DFT (r2SCAN) run on O-deficient site (V_O) with added F close to the a-HfO2/a-Al2O3 interface, 0.1 Å into the amorphous Al2O3 from interface 1 (remark: one site in one model; shallow levels aren't counted) finished: stable charge q between the valence and conduction band edges of a-HfO2 = 1 e
hybrid DFT (HSE06) run on an O vacancy with added F near the interface of amorphous HfO2 on amorphous SiO2, 1.2 Å into the amorphous HfO2 from interface 1 (remark: one site in one model; shallow levels aren't counted; includes a wider rearrangement of the stack) finished: stable charge q between the valence and conduction band edges of a-HfO2 = 1 e